formula, symmetry, method, result
tetragonal Al2CdGeP4, "I-42m, tetragonal", r2SCAN, mass per unit volume 3.52 g/cm^3; energy above the convex hull of competing phases 4 meV atom⁻¹; cohesive energy 3.66 eV per atom
NdCrOSe2, C2/m, r2SCAN, mass per unit volume 6.62 g/cm^3; energy above the convex hull of competing phases -22 meV atom⁻¹